First-principles data

crystal & symmetry & method & result \\
\hline
TlFeCrF$_{6}$ & P4$_{2}$/mmc & r2SCAN+U & density 5.41 g/cm³ \\
CdTlAs & Pnma & r2SCAN+rVV10 & density 8.66 g/cm³; cohesive energy 2.38 eV/atom \\